DFT results

When Ni<sub>2</sub>PtPdTe<sub>8</sub> (space group C2/m) is calculated with r2SCAN+D3(BJ), the average nearest-neighbor distance around Pt (CN = 6) is 2.684 Å and the average nearest-neighbor distance around Pd (CN = 6) is 2.693 Å.
We ran DFT-r2SCAN on PtSnCa<sub>2</sub>O<sub>6</sub> (space group C2/m) and found that its average nearest-neighbor distance around Pt (CN = 6) is 2.046 Å and its average nearest-neighbor distance around Sn (CN = 6) is 2.088 Å.